Formula  Symmetry  System  Functional  Remark  Result
amorphous InGaZnO4  -  O atom (neighbours Ga at 1.88 Å (which has 5 O), Zn at 2.10 Å (5 O), In at 2.14 Å (5 O), In at 2.35 Å (5 O); 2.62 Å from the defect) at an O vacancy (charge 0; the missing O was bonded to 3 In and 1 Zn; nearest metals Zn at 1.6 Å, In at 2.0 Å, In at 2.3 Å, In at 2.5 Å and Zn at 3.0 Å), 1 eV broadening, energy scale calibrated to ZnO's measured peak  r2SCAN with half a core hole  such values missed their lab check; a learned potential made the glass  X-ray absorption onset E_onset at the O K edge (0.25 Mb criterion) 531.05 eV; O K-edge XAS centroid (528–548 eV) 538.67 eV; O K-edge NEXAFS peak position (1st of 4) 531.9 eV; photon energy of O K-edge absorption peak 2 of 4 534.7 eV; hν at O K-edge XAS peak 3 of 4 540.0 eV; O K-edge XAS peak position (4th of 4 peaks) 544.8 eV
monoclinic HfO2  P21/c  Ba on Hf's site  DD-RSH-CAM  a charge may not be stable  maximum stable charge state, q_max 4 e
amorphous SiO2 film surface with an areal OH density of 4.1/nm²  -  reaction butanal → C4H8O* (in which the surface's O-Si bond parts), cell footprint 1.45 nm²  r2SCAN+rVV10  this method missed its lab check on barriers; one patch of a glass that a learned potential made; the slab has a lower form  activation barrier from the adsorbed state 1.85 eV; ΔETS (vs. separated reactants) 0.66 eV